Calculated properties

TiAuIn (space group No. 216), elements: metals | r²SCAN | formation energy E_f of the most favorable swap defect between two different elements 2.16 eV
MgZnTeSe (space group No. 160), H_{i} center | r2SCAN, against HSE06's band edges | donor CTL below the CB minimum 1.59 eV | acceptor transition level relative to the valence band maximum 0.54 eV | ionization energy of the deepest defect level, measured from the nearer band edge 0.54 eV | formation energy of H_i⁺ at the VBM 1.49 eV
(010)-oriented Mg2Ta2Mo3N8 surface (space group No. 63) | r²SCAN | specific surface energy 2.47 J/m²
(001)-oriented SiAsS surface (space group No. 10) | band alignment (HSE06, as a correction to r2SCAN+rVV10) | HSE06 driving force for photocatalytic H₂ evolution at pH 7 0.05 eV | E(O₂/H₂O) − EV (HSE06, pH 7) 0.13 eV | min(HER margin, OER margin) at pH = 7 (HSE06, most stable surface) 0.05 eV